DFT results

GW (G₀W₀@r²SCAN) predicts that orthorhombic Li7N2Br (space group Cmmm, #65) (start: r²SCAN) has a theoretical energy gap of 3.17 eV.

HSE06 hybrid DFT gives K2NiO2 (space group Immm) a theoretical energy gap of 3.82 eV.